Computed values

With GGA-PBEsol, we obtain for ordered Mg0.4Zn0.6S0.4Te0.6 (11-20) [R3m] (4.2 Å slab) a surface energy of 0.26 J m-2.
Calculations on a neutral missing P atom (v_P) (6-fold site) in ScNi6P4 [P-6m2] (periodic cell with 33 atoms) with mTASK yield a density of states within about 0.4 eV of the Fermi energy of 0.467 states/eV per atom.
With rigid-ion Morse (force field), we obtain for 2H-CuAlO2 (10-10) [P6_3/mmc] (4.9 Å slab) a surface energy of 1.11 J m-2.
With rMS-RPBEl, we obtain for La2Cu3ZnAl4 [P-4m2] a density of states within about 0.4 eV of the Fermi energy of 0.577 states/eV per atom.